Calculated properties

- BaGe6Rh4 in #121: r2SCAN meta-GGA electron occupation of the 4p subshell per germanium atom 2.6, occupied Ge 4p band centre relative to EF -3.43 eV
- Ga3Ni4Y2 in #64: r2SCAN meta-GGA electron occupation of the 4d subshell per yttrium atom 2.2, occupied Y 4d band centre relative to EF -2.66 eV, electron occupation of the 3d subshell per nickel atom 8.9, occupied Ni 3d band centre relative to EF -2.00 eV, electron occupation of the 4s subshell per gallium atom 1.2, occupied Ga 4s band centre relative to EF -7.07 eV
- As3Ba8Cl4P in #166: r2SCAN+rVV10 electron occupation of the 3p subshell per phosphorus atom 5.0, centre of gravity of the occupied P 3p states with respect to the top of the valence band -0.40 eV, electron occupation of the 3p subshell per chlorine atom 5.8, centre of gravity of the occupied Cl 3p states with respect to the top of the valence band -4.66 eV
- Au3Sn2Ge in Cmc21: r2SCAN meta-GGA electron occupation of the 5d subshell per gold atom 9.6, occupied Au 5d band centre relative to EF -5.03 eV, electron occupation of the 5s subshell per tin atom 1.7, occupied Sn 5s band centre relative to EF -6.98 eV, electron occupation of the 5p subshell per tin atom 2.5, occupied Sn 5p band centre relative to EF -3.26 eV
- In2O6W in #13: r2SCAN meta-GGA electron occupation of the 5s subshell per indium atom 0.5, centre of gravity of the occupied In 5s states with respect to the top of the valence band -5.04 eV, electron occupation of the 5p subshell per indium atom 0.7, centre of gravity of the occupied In 5p states with respect to the top of the valence band -3.53 eV, electron occupation of the 5d subshell per tungsten atom 3.0, centre of gravity of the occupied W 5d states with respect to the top of the valence band -4.40 eV
- GeLaRu in #129: r2SCAN meta-GGA electron occupation of the 5d subshell per lanthanum atom 2.2, occupied La 5d band centre relative to EF -2.06 eV, electron occupation of the 4f subshell per lanthanum atom 0.2, occupied La 4f band centre relative to EF -1.79 eV, electron occupation of the 4d subshell per ruthenium atom 7.4, occupied Ru 4d band centre relative to EF -2.30 eV
- La2P4Rh3Ti in #115: r2SCAN meta-GGA electron occupation of the 4d subshell per rhodium atom 8.3, occupied Rh 4d band centre relative to EF -3.12 eV, electron occupation of the 3p subshell per phosphorus atom 3.6, occupied P 3p band centre relative to EF -4.18 eV
- PuRb2S4Th in #10: r2SCAN+rVV10 electron occupation of the 4p subshell per rubidium atom 6.0, occupied Rb 4p band centre relative to EF -12.72 eV, electron occupation of the 6d subshell per thorium atom 2.3, electron occupation of the 5f subshell per thorium atom 0.6, occupied Th 5f band centre relative to EF -3.50 eV, electron occupation of the 6d subshell per plutonium atom 1.8